Computed values

Formula & System & Method & Remark & Result \\
\hline
S diffusion along the coherent interface of Cu(111) with two sheets of h-BN & domain-matched at 1:1 surface unit cells, 0° twist, BN carrying strains of 0.7% and 0.7% & r2SCAN+rVV10 & the same calculation in r2SCAN missed its lab check; an idealized interface & energy barrier for migration along [$\bar{1}$01] of the pair formed by S on a Cu site and a Cu vacancy 0.55 eV; energy barrier for migration along [1$\bar{2}$1] of the pair formed by S on a Cu site and a Cu vacancy 0.55 eV; E$_m$ of the S interstitial/interstitialcy along [$\bar{1}$01] 0.07 eV; E$_m$ of the S interstitial/interstitialcy along [1$\bar{2}$1] 0.07 eV \\
S diffusion along the Σ17 (410)[001] symmetric tilt grain boundary in fcc Cu & - & RPBE & the same calculation in r2SCAN missed its lab check & energy barrier for migration along [001] of the pair formed by S on a Cu site and a Cu vacancy 0.72 eV; energy barrier for migration along [1$\bar{4}$0] of the pair formed by S on a Cu site and a Cu vacancy 1.15 eV; E$_m$ of the S interstitial/interstitialcy along [001] 0.34 eV \\
S diffusion along the coincidence interface of Cu(111) with two sheets of 2H-MoS2 & domain-matched at 19:12 surface unit cells, 6.6° twist, MoS$_2$ carrying strains of -0.2% and -0.2% & r2SCAN+rVV10 & the same calculation in r2SCAN missed its lab check; an idealized interface & energy barrier for migration along [$\bar{1}$01] of the pair formed by S on a Cu site and a Cu vacancy 0.82 eV; energy barrier for migration along [1$\bar{2}$1] of the pair formed by S on a Cu site and a Cu vacancy 0.82 eV \\